First-principles data

Task: estimate the r2SCAN meta-GGA result for the P–vacancy complex in cubic Cu in Fm-3m (equilibrated vacancies, P_PH3 = P_H2 = 1 bar, provided no compound phase forms) (remark: not checked against measurements; beyond the dilute limit, so only a formal value).
Answer: log₁₀ solubility of P (P/host atomic ratio) at 100 °C 1.5, log₁₀ solubility of P (P/host atomic ratio) at 400 °C 1.5 and log₁₀ solubility of P (P/host atomic ratio) at 800 °C 1.6

Q: What does RPBE on rescaled r²SCAN geometries give for the P–vacancy complex in cubic Mo in Im-3m (exposed to P2 gas at 1 bar, equilibrium vacancy population, compound formation suppressed) (remark: not checked against measurements; beyond the dilute limit, so only a formal value)?
A: The log₁₀ solubility of P (P/host atomic ratio) at 100 °C is 3.9, the log₁₀ solubility of P (P/host atomic ratio) at 400 °C is 0.5 and the log₁₀ solubility of P (P/host atomic ratio) at 800 °C is -1.1.

Q: What does PBEsol on rescaled r²SCAN geometries give for the phosphorus interstitial (P_i) in orthorhombic NiSi in Pnma (host Ni forced off its site and replaced there by P, exposed to 1 bar PH3 + 1 bar H2, compound formation suppressed) (remark: not checked against measurements)?
A: The log₁₀ solubility of P (P/host atomic ratio) at 100 °C is -32.9, the log₁₀ solubility of P (P/host atomic ratio) at 400 °C is -18.1 and the log₁₀ solubility of P (P/host atomic ratio) at 800 °C is -11.0.